Within vdW-DF2, BH3 on a (2×2)-O overlayer at hcp hollows on Ru(0001), θ_O = 1/4 ML (coverage 0.99 per nm², intact) (remark: not checked against measurements; counts from the monomer, though the vapour can be largely dimers; at best metastable, as a reacted form is lower in r2SCAN+rVV10) is found to have a binding energy to the surface (negative if bound) of -1.07 eV.
Within HISS, an As dangling bond (backed by two Ga and one Al) near the interface of Al2O3 on As-terminated GaAs(001) (1.0 Å into the GaAs from interface 2, the lower As-terminated (001) face of GaAs against Al2O3, total charge 0, reaction: As• + H2O → As-OH + H) (remark: one path at one site in one model; the released atom ends up bonded, not free; an end point may not be fully relaxed; the end is hardly a minimum; more than one step, with one saddle converged; the products have a lower arrangement; not checked against measurements) is found to have an energy of the transition state relative to the final state of 0.05 eV.
Within r2SCAN+rVV10, titanium-doped HfO2 in the polar Pca2_1 phase, Ti on 12.5% of cation sites ((001) film at 0% biaxial strain, one quasi-random Hf28Ti4O64 cell) is found to have a Ti effective coordination number of 6.1, a mean bond length at Ti sites of 2.020 Å, a Hf effective coordination number of 6.8, a mean bond length at Hf sites of 2.126 Å, an O effective coordination number of 3.4 and a mean bond length at O sites of 2.109 Å.
The reaction Mo(CO)6 → Mo(CO)5* + CO at a full inhibitor layer of butylphosphonic acid (bound by BuPO3H2 + OH* → PC4H10O3* + H2O; 5.4 per nm²), less one molecule per cell, on OH-terminated amorphous Al2O3 (7.2 OH nm⁻²) (1.11 nm² cell, gas at 10 Pa) was studied in transition-state theory on rev-vdW-DF2//r2SCAN+rVV10 (remark: not checked against measurements; from a constrained structure, not a true saddle; one patch of a glass that a learned potential made; the reference layer relaxed to a lower form; the slab has a lower form; with estimated vibrations), where its log10 k_fwd (k_fwd in s⁻¹, adsorbed reactant) at 250 °C equals -38.0.